- LiFeF6 [P312], on the lattice of LiRuF6: HSE06 (remark: without LO-TO splitting) highest optical phonon frequency at Γ 682 cm^-1
- Y2TeS [R3m]: r²SCAN cell length a 4.029 Å, cell parameter along the c axis 21.34 Å, crystallographic density D_x 5.603 g cm⁻³, average nearest-neighbor distance 2.835 Å
- Pd [Fm-3m], +1.5% biaxial strain in the (111) plane, other dimensions held: MEAM (force field) total energy per atom referenced to zero strain 8.438 meV/atom, mean biaxial stress (tension positive) 5.827 GPa
- LiRhS2 [P-3m1]: AM05 reciprocal of the direction-averaged inverse hole effective mass 1.175 m_0